* tetragonal Rh2Si2Y in I4/mmm: PBEsol+SOC density of states within about 0.4 eV of the Fermi level 0.433 states/eV per atom